First-principles data

compound	symmetry	system	functional	mean density of states in a window of roughly ±0.2 eV centred on E_F [states/eV per atom]
rhombohedral GaPd₂La	R3̄m, No. 166	(112̄0)-oriented surface, d_slab = 8.8 Å	GGA-PBEsol	0.646